* aminated m-HfO₂(001) with 3.8 bridging NH₂/nm² and 3.8 bridging OH/nm², surface O atom (bonded to N and 2 Hf; 0.2 Å below the adsorbate-free surface's top heavy atom) beside reacted XeF2 (split into Xe (with no bond to the surface) and 2 × F (on Hf)), coverage 0.95 per nm²: PBEsol ΔSCF on r2SCAN+rVV10 geometries (remark: its lab check passed, but had no case like this; the surface is metastable, as it has a lower form; other products may be lower) BE(O 1s) relative to E_vac of the surface prior to adsorption (single-line experimental calibration) 537.51 eV, O 1s BE shift from the substrate signal 2.70 eV